When MoO2Cl2 adsorbed on a full inhibitor layer of 1,2,4-triazole (bound by triazole + NH2* → C2H2N3* + NH3; 3.4 per nm²), less one molecule per cell, on amorphous Si3N4 with 4.3 NH2 and 4.3 NH per nm² (1.16 nm² cell) is calculated with ωB97M-V//r2SCAN+rVV10 (remark: not checked against measurements; one patch of a glass that a learned potential made; the slab has a lower form), the molecular adsorption energy, E(surface + molecule) − E(surface) − E(molecule) is -1.57 eV.